compound & space group & system & theory & remark & result \\
\hline
O vacancy near the interface of amorphous HfO$_{2}$ on single-layer WS$_{2}$ & - & d = 1.6 Å from interface 2 into a-HfO$_{2}$, local coordination 3 × Hf & HISS & one site in one model; shallow levels aren't counted; the defect moves or rebonds away from this site; a lower structure may be missing & stable charge across the gap of monolayer WS2 2 e \\
diffusion of the Si self-interstitial in bulk Pnma NiSi & - & - & RPBE & the same calculation in r2SCAN missed its lab check; the defect's lowest form includes an antisite, and might come apart & migration barrier 1.05 eV \\
amorphous SiO$_{2}$ with 4.1 Si-CH$_{3}$ per nm² & - & one impact of a neutral 25 eV Ar atom, normally incident, offset 0.1 Å from the centre of the widest interatomic gap at the top, straight-line path 1.83 Å from one O 1.7 Å below the top and 1.53 Å from a second O 2.5 Å below the top, T$_{s}$ = 0 K, depth positive into the host from its highest atom, negative above & r2SCAN molecular dynamics & the total energy wasn't well conserved; one trajectory, not a mean; a learned potential made the glass & kinetic energy of the slab (at 38.8 fs) 3.16 eV; kinetic energy of the slab (at 44.8 fs) 5.98 eV; kinetic energy of the slab (at 127.3 fs) 6.53 eV; kinetic energy of the slab (at 286.3 fs) 7.37 eV; kinetic energy of the slab (at 467.8 fs) 6.01 eV; kinetic energy of the slab (at 637.3 fs) 4.48 eV \\
reaction Mo(cyclo[C(CH2)CHCHCHCHCH])(PhMe)* → Mo(PhMe)* + cyclo[C(CH2)CHCHCHCHCH]* on Mo(110) precovered with 9.1 O per nm² & - & A = 1.75 nm² & rev-vdW-DF2 & this method missed its lab check on clean surfaces' barriers; the saddle has no imaginary mode on a rigid slab; the clean surface was searched harder than the layer; the saddle is mainly another motion than the bond's breaking; it binds differently on the clean surface; the clean surface's cell may differ in width & energy of the transition state less that on the clean surface, both relative to the gas 2.11 eV \\
α-Al2O3 & R-3c & Cl on O's site next to Cl on O's site, charge +1, spin 1/2, about C1 symmetry, nucleus: Cl with 3 Al at 2.13 to 2.28 Å, part of the defect, 2.86 Å from the atom with the most spin & DFT-HSE06 & this charge is never the stable one & quadrupole coupling eQVzz/h of ³⁵Cl -17.6 MHz; field-gradient asymmetry η 0.75; net spin on the atom (in its Voronoi cell) 0.000 electrons \\
W on Ga's site with added H near the interface of amorphous SiO2 on β-Ga2O3(-201) & - & 2.6 Å into the β-Ga2O3 from interface 1 & DFT-HSE06 & one site in one model & net spin moment (charge state 0) 2 μB; largest Hirshfeld spin of one atom, on W (charge state 0) 1.51 μB \\
the aqueous cleavage of the Ga-Sb bond of GaCl2(H2O)-SbH2 (a cluster model of GaSb) by water & - & 3 further explicit waters, in pure water, hydrolysis & r2SCAN-D4/SMD//B3LYP-D4 & this method missed its lab check; no saddle was found, so a constrained structure stands in for it; includes the metal's uptake of water; the metal may hold too few waters & Gibbs energy of the second transition state relative to the separated reactants (Ga-Sb breaks, 25 °C) 58.5 kJ/mol \\
reaction Cu(hfac)(vtms)* → Cu(CF3C(O)CC(CF3)O)(vtms)* + H* on Al-terminated θ-CuAl2(001) precovered with 1.6 hfac per nm² & - & 1.83 nm² cell, hfac: hexafluoroacetylacetonate, vtms: vinyltrimethylsilane, SiC5H12 & harmonic transition-state theory on r2SCAN+rVV10//rev-vdW-DF2 & the same calculation in rev-vdW-DF2 missed its lab check on clean surfaces' barriers; the surface itself rearranges; the layer rearranges into a higher form than its reference, and a lower one may exist; may be too fast, as any rise to the separated fragments isn't counted & log10 of the forward rate constant in s⁻¹ (200 °C) -10.6; log10 of the forward rate constant in s⁻¹ (300 °C) -6.5; log10 of the forward rate constant in s⁻¹ (400 °C) -3.6; log10 of the reaction probability per collision from the gas (300 °C, if the layer doesn't block it) -1.7 \\